DFT results

| Compound | Symmetry | Case | Method | Remark | Result |
|---|---|---|---|---|---|
| BaCu2GaS4 | I-42m | - | MS-PBEl | - | electronic density of states near the Fermi level (within about 0.2 eV) 0.475 states/eV per atom |
| BaIrGa2 | R-3m | - | revTPSS | - | electronic density of states near the Fermi level (within about 0.2 eV) 0.700 states/eV per atom; average Fermi velocity 5.145 10⁵ m/s |
| ZrNbZn6 | P4/mmm | - | LDA (VWN) | - | electronic density of states near the Fermi level (within about 0.2 eV) 0.528 states/eV per atom |
| Sr4AgAs | P2/m | - | HSE06+D3(BJ) | - | electronic density of states near the Fermi level (within about 0.2 eV) 0.406 states/eV per atom; Hill shear modulus 7.53 GPa; Young's modulus E in the Hill approximation 20.05 GPa; isotropic Poisson ratio (VRH) 0.332; longitudinal sound velocity v_l (polycrystalline) 2.851 km/s; polycrystalline shear wave velocity 1.431 km/s |
| L12 Pt3Ti | Pm-3m | - | r2SCAN | doubtful | electronic density of states near the Fermi level (within about 0.2 eV) 0.385 states/eV per atom |
| Ru3AuAl4 | Pmmm | - | r2SCAN | - | electronic density of states near the Fermi level (within about 0.2 eV) 0.199 states/eV per atom |
| D022 NbAl3 | I4/mmm | -0.8% biaxial strain in the (110) plane | LDA | - | electronic density of states near the Fermi level (within about 0.2 eV) 0.162 states/eV per atom; average Fermi velocity 2.892 10⁵ m/s |
| BaCa2MgO | P4/mmm | - | WC | - | electronic density of states near the Fermi level (within about 0.2 eV) 0.512 states/eV per atom; Hill shear modulus 23.17 GPa; Young's modulus E in the Hill approximation 58.25 GPa; elastic constant C11 63.60 GPa; elastic constant C12 43.07 GPa; elastic constant C13 19.38 GPa |
| 1T-SiTe2 | P-3m1 | - | rVV10 | - | electronic density of states near the Fermi level (within about 0.2 eV) 0.527 states/eV per atom; average Fermi velocity 5.024 10⁵ m/s |
| LiGaTe2 | R-3m | - | PBEsol | - | electronic density of states near the Fermi level (within about 0.2 eV) 0.389 states/eV per atom; average Fermi velocity 4.609 10⁵ m/s; Hill shear modulus 20.29 GPa; Young's modulus E in the Hill approximation 51.75 GPa; elastic constant C11 73.16 GPa; elastic constant C12 37.85 GPa |
| RbReCl6 | R-3 | (10-10) biaxial strain, ε = +1% | PBEsol | - | electronic density of states near the Fermi level (within about 0.2 eV) 0.572 states/eV per atom; near-E_F spin polarization 99.98 %; maximum site-projected spin moment 1.252 μB; E_strain 0.347 meV/atom; avg. in-plane stress (+ = tension) 0.194 GPa |
| CrTiSi2C4 | P3m1 | - | r2SCAN+SOC | - | electronic density of states near the Fermi level (within about 0.2 eV) 0.104 states/eV per atom; maximum site-projected spin moment 2.144 μB; maximum on-site orbital magnetic moment (absolute value) 0.020 μB |
| V6Sn2O | Fm-3m | - | PBEsol | - | electronic density of states near the Fermi level (within about 0.2 eV) 1.485 states/eV per atom |
| CsVAs2 | Fd-3m | - | r2SCAN+D3(BJ)-ATM+SOC | - | electronic density of states near the Fermi level (within about 0.2 eV) 0.501 states/eV per atom |
| Ti4C2SbP | P-6m2 | - | HSE06 | - | electronic density of states near the Fermi level (within about 0.2 eV) 0.403 states/eV per atom |
| RhSn2 | Fm-3m | (001) biaxial strain, ε = -1% | r2SCAN+rVV10 | - | electronic density of states near the Fermi level (within about 0.2 eV) 0.354 states/eV per atom; average Fermi velocity 8.987 10⁵ m/s; E_strain 2.070 meV/atom; avg. in-plane stress (+ = tension) -1.573 GPa |
| Si3C | Imm2 | - | HSE06 | - | electronic density of states near the Fermi level (within about 0.2 eV) 0.051 states/eV per atom |
| MoAs2 | Cmc21 | - | MS0 | - | electronic density of states near the Fermi level (within about 0.2 eV) 0.160 states/eV per atom |
| ScAlSn | Cmcm | - | HSE06 | - | electronic density of states near the Fermi level (within about 0.2 eV) 0.311 states/eV per atom; Hill shear modulus 33.13 GPa; Young's modulus E in the Hill approximation 86.75 GPa; isotropic Poisson ratio (VRH) 0.309; longitudinal sound velocity v_l (polycrystalline) 4.912 km/s; polycrystalline shear wave velocity 2.580 km/s |
| delta-Sb2Te | - | - | r2SCAN+D3(BJ) | - | electronic density of states near the Fermi level (within about 0.2 eV) 0.071 states/eV per atom |
| LaPt3Cu2 | P6/mmm | - | optB88-vdW | - | electronic density of states near the Fermi level (within about 0.2 eV) 0.459 states/eV per atom |
| ScTiCo4 | F-43m | - | PBEsol | - | electronic density of states near the Fermi level (within about 0.2 eV) 1.099 states/eV per atom; Hill shear modulus 97.02 GPa; Young's modulus E in the Hill approximation 251.3 GPa; elastic constant C11 301.4 GPa; elastic constant C12 155.6 GPa; elastic constant C44 117.5 GPa |
| In2PtAg | P4/mmm | - | HSE06 | - | electronic density of states near the Fermi level (within about 0.2 eV) 0.249 states/eV per atom |
| Er3InO | Pm-3m | at the lattice parameters of Sc3InO | r2SCAN+SOC | - | electronic density of states near the Fermi level (within about 0.2 eV) 1.208 states/eV per atom; maximum site-projected spin moment 2.637 μB; maximum on-site orbital magnetic moment (absolute value) 1.051 μB |